DFT results

We ran DD-PBE0 on HSE06 geometries on a N–O defect pair (N_Si–O_i) in diamond cubic silicon (charge 0, spin 1/2, about C1 symmetry, nucleus: Si with 4 Si at 2.35 to 2.36 Å, 5.81 Å from the atom with the most spin) (remark: the isotropic part lacks core polarization) and found that its isotropic hyperfine constant a(²⁹Si) is -17.9 MHz and its anisotropic ²⁹Si hyperfine constant b (A∥ = a + 2b) is -2.05 MHz. We ran DD-PBE0 on HSE06 geometries on a carbon–silicon divacancy (VC–VSi) in zinc-blende silicon carbide (3C polytype, charge -1, spin 1/2, about Cs symmetry, nucleus: Si with 4 C at 1.83 to 1.91 Å, 1.83 Å from the atom with the most spin, mean of 2 alike) (remark: the isotropic part lacks core polarization) and found that its isotropic hyperfine constant a(²⁹Si) is 27.1 MHz and its anisotropic ²⁹Si hyperfine constant b (A∥ = a + 2b) is 0.84 MHz. We ran r2SCAN on HSE06 geometries on a C–O defect pair (CSi–ON) in beta-silicon nitride (P63/m) (charge -2, spin 1/2, on the N site with 3 Si at a mean 1.74 Å, about C1 symmetry, nucleus: Si with 4 N at 1.74 to 1.76 Å, 2.92 Å from the atom with the most spin) (remark: the isotropic part lacks core polarization) and found that its isotropic hyperfine constant a(²⁹Si) is -36.1 MHz and its anisotropic ²⁹Si hyperfine constant b (A∥ = a + 2b) is -2.93 MHz.